Calculated properties

CdBeSe2(100) in Pmn21, orthorhombic, 9.7 Å thick film by WC => IP 5.85 eV
brookite TiO2 in Pbca, (010) surface, 9.2 Å film by DFT-r2SCAN => IP 8.25 eV; vs experiment: TiO2 (anatase, I41/amd): ionisation energy = 7.3 eV (valence band maximum relative to vacuum)
CuKTe(11-20) in P63/mmc, hexagonal, 8.8 Å thick film by DFT-PBEsol => IP 4.13 eV
ZnMgO2(100) in Pmma, orthorhombic, 6.4 Å thick film by vdW-DF2 => IP 5.59 eV
PbLaSbO6(11-20) in P312, trigonal, 8.2 Å thick film by DFT-PBEsol => IP 6.84 eV
Li2MgTiO4 in I-4m2, (100) surface, 10.1 Å film by WC => IP 5.54 eV
CdO, slab cut parallel to the (110) plane, approximately 11 Å thick by HSE03 (remark: doubtful: this k-mesh is coarse for a metal) => IP 5.28 eV
Ga2In2Se3Te in Pm, monoclinic, two-dimensional crystal, 3-layer stack by r²SCAN+D3(BJ)-ATM (remark: doubtful) => IP 5.85 eV
PaCl4(001) in I41/amd, tetragonal, 11.2 Å thick film by HISS => IP 7.12 eV
BiBO3(100) in P21/c, monoclinic, 12.4 Å thick film by DFT-PBEsol => IP 5.73 eV
BiMgS2Br, slab cut parallel to the (100) plane, approximately 13 Å thick, indexed in the ordered unit cell, with Sb on the outermost Bi sites by DFT-PBEsol => IP 5.71 eV
Zr3S2Se4 in C2/m, monoclinic, two-dimensional crystal, 3-layer stack by vdW-DF => IP 5.83 eV
InAlS2 in C2, (100) surface, 10.0 Å film by DFT-HSE06 => IP 4.97 eV
TcSrO3(100) in C2/m, monoclinic, 6.1 Å thick film by HLE17 => IP 4.75 eV
LaSeO3F(100) in P-1, triclinic, 9.2 Å thick film by TM => IP 6.96 eV
NaP, slab cut parallel to the (001) plane, thickness ≈ 10 Å, Cs substituted for the outermost Na by DFT-HSE06 => IP 1.51 eV
rutile-type MoO2(110), 3.5 Å thick film by HISS => IP 5.85 eV
In4Se3S, antimony atom occupying a selenium lattice site (SbSe) (site 3 of 3) in a sheet, sublattice concentration 1/12 by DFT-HSE06 (remark: doubtful) => IP 6.30 eV
YSI, selenium atom occupying a sulfur lattice site (SeS) in a sheet, sublattice concentration 1/12 by DFT-HSE06 => IP 7.28 eV
HgCd2SeTe2(010) in Cmc21, orthorhombic, 3.9 Å thick film by HSE12 => IP 5.96 eV
MgSeO3(100) in Pnma, orthorhombic, 11.8 Å thick film by SCAN => IP 6.95 eV
Ni2TiHfSi2(11-20) in R3m, rhombohedral, 7.9 Å thick film by DFT-r2SCAN => IP 4.09 eV
GaP in P42/mnm, (001) surface, 5.8 Å film by PBEsol+D3 => IP 5.29 eV; vs experiment: GaP (F-43m): ionisation energy = 5.83 eV (photothreshold)
CsBH4(001) in F-43m, cubic, 14.4 Å thick film by DFT-r2SCAN => IP 6.70 eV
Y2CF2(11-20) in P-3m1, trigonal, 7.3 Å thick film by HSE03+SOC => IP 3.25 eV
SnGeSSe3 in Cm, sheet, 1 layer by r²SCAN+D3(BJ) (remark: doubtful) => IP 6.02 eV
Nb2FeO6(001) in C2/m, monoclinic, 11.9 Å thick film by LDA+U => IP 4.63 eV
wurtzite CdTe(10-10) in P63mc, hexagonal, 4.0 Å thick film by PBE0@PBE => IP 6.19 eV; vs experiment: CdTe (F-43m): ionisation energy = 5.7 eV
BaSO4 in Pnma, (100) surface, 13.3 Å film by vdW-DF3-opt1 => IP 5.35 eV
AuCsTe2Se(110) in C2/c, monoclinic, 11.6 Å thick film by DFT (LDA) => IP 4.19 eV
WHfS4(100) in P21, monoclinic, 11.3 Å thick film by WC => IP 4.91 eV
LiCl(001) in P42/mnm, tetragonal, 11.8 Å thick film by r²SCAN+D4 => IP 7.70 eV